When CdZrN$_{2}$ (I4$_{1}$/amd) is calculated with PET-MAD-S 1.6 (machine-learned potential), the bulk modulus is 174 GPa.